{"compound": "InGaZnO4 (amorphous)", "system": "In atom (bonded to 5 O; to 6 O without the defect; 1.93 Å from the defect) at an O vacancy (charge 0; the missing O was bonded to 1 In, 1 Ga and 1 Zn; nearest metals Zn at 1.6 Å, Ga at 1.9 Å, In at 1.9 Å, Ga at 2.6 Å and Ga at 3.0 Å)", "method": "r2SCAN", "remark": "not checked against measurements; a learned potential made the glass; with the core hole its sign may differ", "In 1s BE shift (initial state only) vs. mean In BE of the defect-free film [eV]": -0.06, "initial-state ΔBE(In 1s) vs. the same atom without the defect [eV]": 0.20}
{"compound": "amorphous In-Zn oxide (In:Zn = 1:1)", "system": "In atom (bonded to 5 O; 3.89 Å from the defect) at an O vacancy holding one H (charge +1; as H on metal; the missing O was bonded to 1 In and 3 Zn; nearest metals Zn at 1.9 Å, Zn at 2.0 Å, Zn at 2.2 Å, In at 2.4 Å and Zn at 3.0 Å)", "method": "r2SCAN", "remark": "not checked against measurements; a learned potential made the glass; without the cell's charged background, about 0.2 eV higher per unit of positive charge; with the core hole its sign may differ", "In 1s BE shift (initial state only) vs. mean In BE of the defect-free film [eV]": -0.07, "initial-state ΔBE(In 1s) vs. the same atom without the defect [eV]": -0.10}
{"compound": "amorphous In-Ga oxide (In:Ga = 1:1)", "system": "In atom (with a share of the trapped electrons; neighbours O at 2.14, 2.20, 2.31, 2.52 and 2.54 Å; nearest metal In at 3.04 Å; 2.67 Å from the defect) at interstitial H (charge -1; as a hydroxyl; nearest metals In at 2.4 Å, Ga at 2.5 Å, In at 2.5 Å, In at 2.7 Å and Ga at 3.0 Å)", "method": "r2SCAN", "remark": "not checked against measurements; a learned potential made the glass; metals trap two of the electrons, and in HSE06 such forms are almost never as stable as charge +1; includes a lasting rearrangement of the glass; without the cell's charged background, about 0.2 eV higher per unit of positive charge; with the core hole its sign may differ", "In 1s BE shift (initial state only) vs. mean In BE of the defect-free film [eV]": 0.25, "initial-state ΔBE(In 1s) vs. the same atom without the defect [eV]": 0.16}
{"compound": "amorphous In-Ga oxide (In:Ga = 2:1)", "system": "In atom (bonded to 6 O; 3.73 Å from the defect) at an O vacancy (charge 0; the missing O was bonded to 4 In; nearest metals In at 1.9 Å, In at 2.1 Å, In at 2.2 Å, In at 2.6 Å and In at 3.6 Å)", "method": "r2SCAN", "remark": "not checked against measurements; a learned potential made the glass; it may ionize in a larger cell; with the core hole its sign may differ", "In 1s BE shift (initial state only) vs. mean In BE of the defect-free film [eV]": 0.06, "initial-state ΔBE(In 1s) vs. the same atom without the defect [eV]": 0.03}
{"compound": "amorphous 1:1:2 indium-gallium-zinc oxide", "system": "In atom (bonded to 6 O; 2.87 Å from the defect) at interstitial H (charge +1; as a hydroxyl; nearest metals Zn at 2.3 Å, Zn at 2.5 Å, Ga at 2.5 Å, In at 2.9 Å and Ga at 3.0 Å)", "method": "r2SCAN", "remark": "not checked against measurements; a learned potential made the glass; without the cell's charged background, about 0.2 eV higher per unit of positive charge; with the core hole its sign may differ", "In 1s BE shift (initial state only) vs. mean In BE of the defect-free film [eV]": -0.36, "initial-state ΔBE(In 1s) vs. the same atom without the defect [eV]": 0.30}
{"compound": "amorphous 3:1:2 indium-gallium-zinc oxide", "system": "In atom (bonded to 6 O; 3.27 Å from the defect) at interstitial H (charge -1; as H on metal; nearest metals Zn at 1.7 Å, In at 1.9 Å, Ga at 2.4 Å, Zn at 3.2 Å and In at 3.3 Å)", "method": "r2SCAN", "remark": "not checked against measurements; a learned potential made the glass; usually not the lowest form at this charge; without the cell's charged background, about 0.2 eV higher per unit of positive charge; with the core hole its sign may differ", "In 1s BE shift (initial state only) vs. mean In BE of the defect-free film [eV]": 0.26, "initial-state ΔBE(In 1s) vs. the same atom without the defect [eV]": 0.16}
{"compound": "indium zinc oxide (amorphous, 1 In per 3 Zn)", "system": "In atom (bonded to 4 O and 1 H; to 5 O without the defect; 1.87 Å from the defect) at an O vacancy holding one H (charge +1; as H on metal; the missing O was bonded to 2 In and 2 Zn; nearest metals Zn at 1.8 Å, In at 2.2 Å, In at 2.4 Å, Zn at 2.6 Å and Zn at 3.0 Å)", "method": "r2SCAN", "remark": "not checked against measurements; a learned potential made the glass; without the cell's charged background, about 0.2 eV higher per unit of positive charge; with the core hole its sign may differ", "In 1s BE shift (initial state only) vs. mean In BE of the defect-free film [eV]": 0.33, "initial-state ΔBE(In 1s) vs. the same atom without the defect [eV]": 0.37}
{"compound": "amorphous 2:1:2 indium-gallium-zinc oxide", "system": "In atom (neighbours O at 2.12, 2.13, 2.16, 2.22, 2.24 and 2.35 Å; nearest metal Ga at 3.14 Å), pristine structure from quench run 2", "method": "r2SCAN", "remark": "not checked against measurements; a learned potential made the glass", "In 1s BE shift (initial state only) vs. mean In BE of the defect-free film [eV]": 0.09}